Computed values

1. BiVSiO6 (Pc): r2SCAN+rVV10 calculated Eg 2.42 eV
2. calcium palladium zirconium oxide Ca2PdZrO6 (No. 51): DFT-r2SCAN calculated Eg 1.15 eV
3. zirconium silver arsenide ZrAg4As3 (No. 6): r2SCAN+rVV10 calculated Eg 0.00 eV
4. Sr12Pb4Po3Te13 (Im-3m): HSE06 with spin-orbit coupling calculated Eg 0.35 eV